{"compound": "monoclinic MgZn2O3", "space_group": "#8", "system": "ordered, space group Cm, 39% unlike pairs", "method": "rigid-ion Morse (force field)", "atomic volume [Å³/atom]": 12}